Crystal  System  Functional  Remark  Result
a-In-Zn-O (cation ratio In:Zn = 1:5)  O atom (neighbours Zn at 1.95 Å (which has 4 O), Zn at 2.04 Å (5 O), Zn at 2.05 Å (4 O), Zn at 2.11 Å (4 O); 1.92 Å from the defect) at an O vacancy (charge +2; the missing O was bonded to 4 Zn; nearest metals Zn at 1.9 Å, Zn at 2.0 Å, Zn at 2.1 Å, Zn at 2.5 Å and Zn at 2.9 Å)  DFT-r2SCAN  such values missed their lab check; a learned potential made the glass  ¹⁷O NMR quadrupolar coupling parameter C_Q 1.56 MHz; EFG asymmetry parameter η 0.48
low-density amorphous structure of InGaZnO4 at 4.75 grams per cubic centimetre  O atom (bonded to 2 In, 1 Ga and 1 Zn at 1.85 to 2.37 Å), no defects, quench #5  r²SCAN with semicore states  such values missed their lab check; a learned potential made the glass  ¹⁷O NMR quadrupolar coupling parameter C_Q -2.19 MHz
amorphous In-Ga-Zn oxide (In:Ga:Zn = 5:1:3)  O atom (bonded to 2 In, 1 Ga and 1 Zn; 2.57 Å from the defect) at an O vacancy holding one H (charge -1; as H on metal; the missing O was bonded to 1 Ga and 2 Zn; nearest metals In at 1.6 Å, In at 1.8 Å, Zn at 1.9 Å, Zn at 3.5 Å and In at 3.6 Å)  LAK on r²SCAN geometries  such values missed their lab check; a learned potential made the glass; it may ionize in a larger cell; metals trap two of the electrons, and in HSE06 such forms are almost never as stable as charge +1  ¹⁷O NMR quadrupolar coupling parameter C_Q 2.22 MHz
amorphous multicomponent oxide with In, Ga and Zn cations in a mole ratio of 5:1:6  O atom (bonded to 2 In and 1 Zn; to 2 In and 2 Zn without the defect; 3.71 Å from the defect) at interstitial H (charge +1; as a hydroxyl; nearest metals Zn at 2.5 Å, Zn at 2.6 Å, In at 2.6 Å, In at 2.6 Å and In at 2.8 Å)  HSE06 on r²SCAN geometries  such values missed their lab check; a learned potential made the glass  ¹⁷O NMR quadrupolar coupling parameter C_Q 5.08 MHz
amorphous multicomponent oxide with In, Ga and Zn cations in a mole ratio of 4:1:1  O atom (bonded to 3 In and 1 Ga at 1.91 to 2.21 Å), no defects, quench #1  HSE06 on r²SCAN geometries  such values missed their lab check; a learned potential made the glass  ¹⁷O NMR quadrupolar coupling parameter C_Q 1.68 MHz
amorphous-phase In2O3  O atom (bonded to 4 In; 3.23 Å from the defect) at an O vacancy (charge +2; the missing O was bonded to 3 In; nearest metals In at 2.5 Å, In at 2.9 Å, In at 3.2 Å, In at 3.6 Å and In at 3.8 Å)  HSE06 on r²SCAN geometries  such values missed their lab check; a learned potential made the glass; includes a lasting rearrangement of the glass  ¹⁷O NMR quadrupolar coupling parameter C_Q -3.14 MHz
amorphous multicomponent oxide with In, Ga and Zn cations in a mole ratio of 1:1:2  O atom (bonded to 1 Ga and 2 Zn; 3.94 Å from the defect) at an O vacancy holding one H (charge +1; as H on metal; the missing O was bonded to 2 In and 2 Zn; nearest metals Zn at 1.8 Å, In at 2.1 Å, In at 2.3 Å, Zn at 2.5 Å and In at 3.1 Å)  DFT-r2SCAN  such values missed their lab check; a learned potential made the glass; the sign means little, as η is near 1  ¹⁷O NMR quadrupolar coupling parameter C_Q 4.50 MHz; EFG asymmetry parameter η 0.94
amorphous multicomponent oxide with In, Ga and Zn cations in a mole ratio of 1:2:1  O atom (bonded to 1 In and 2 Ga; to 1 In and 3 Ga without the defect; 2.98 Å from the defect) at an O vacancy holding one H (charge -1; as H on metal; the missing O was bonded to 1 In and 2 Ga; nearest metals In at 1.6 Å, Ga at 1.7 Å, Ga at 2.0 Å, Zn at 3.4 Å and In at 3.8 Å)  LAK on r²SCAN geometries  such values missed their lab check; a learned potential made the glass; metals trap two of the electrons, and in HSE06 such forms are almost never as stable as charge +1  ¹⁷O NMR quadrupolar coupling parameter C_Q 4.57 MHz
amorphous In-Ga-Zn oxide (In:Ga:Zn = 3:1:1)  O atom (bonded to 2 In, 1 Ga and 1 Zn; 3.10 Å from the defect) at interstitial H (charge -1; as H on metal; nearest metals Zn at 1.7 Å, In at 1.9 Å, Zn at 2.5 Å, Ga at 3.0 Å and In at 3.1 Å)  DFT-r2SCAN  such values missed their lab check; a learned potential made the glass; usually not the lowest form at this charge  ¹⁷O NMR quadrupolar coupling parameter C_Q 2.14 MHz; EFG asymmetry parameter η 0.43
amorphous multicomponent oxide with In, Ga and Zn cations in a mole ratio of 1:3:2  O atom (neighbours Ga at 1.82 Å (which has 4 O), Zn at 1.87 Å (4 O), Ga at 1.88 Å (3 O); 3.06 Å from the defect) at an O vacancy (charge 0; the missing O was bonded to 3 Ga; nearest metals Ga at 1.4 Å, Ga at 1.7 Å, Ga at 1.9 Å, Zn at 3.5 Å and Zn at 3.5 Å)  LAK on r²SCAN geometries  such values missed their lab check; a learned potential made the glass  ¹⁷O NMR quadrupolar coupling parameter C_Q 4.04 MHz; EFG asymmetry parameter η 0.32
a-In-Ga-O (cation ratio In:Ga = 3:1)  O atom (bonded to 3 In and 1 Ga; 3.00 Å from the defect) at an O vacancy holding one H (charge -1; as H on metal; the missing O was bonded to 3 In and 1 Ga; nearest metals Ga at 1.3 Å, In at 1.7 Å, In at 2.6 Å, In at 2.6 Å and In at 3.7 Å)  LAK on r²SCAN geometries  such values missed their lab check; a learned potential made the glass; metals trap two of the electrons, and in HSE06 such forms are almost never as stable as charge +1  ¹⁷O NMR quadrupolar coupling parameter C_Q 2.79 MHz
amorphous In-Ga-Zn oxide (In:Ga:Zn = 2:1:1)  O atom (bonded to 4 In at 2.10 to 2.26 Å), defect-free, quenched sample 5  r²SCAN with semicore states  such values missed their lab check; a learned potential made the glass; the sign means little, as η is near 1  ¹⁷O NMR quadrupolar coupling parameter C_Q 1.84 MHz